Computed values

Crystal & Symmetry & Functional & Volume [Å³ per atom] \\
\hline
HgLu2S4 & Fd-3m, No. 227 & DFT-PBEsol & 23.6 \\
ordered Al0.5Ga0.5P & Cm, No. 8 & GFN1-xTB (tight binding) & 23.1 \\